Computed values

formula	case	theory	remark	Cl-Al distance in the product between the atoms that were meant to bond [Å]
alpha-AlF3 (01-12), 6-fold coordinated site	ligand transfer F* + AlCl(CH3)2 → Cl* + AlF(CH3)2, which hands Cl to a top Al atom (originally bonded to 6 F; already with 1 Cl in place of as many F), lateral cell area of 1.92 nm²	r2SCAN+rVV10	the ligand ends on another atom	4.63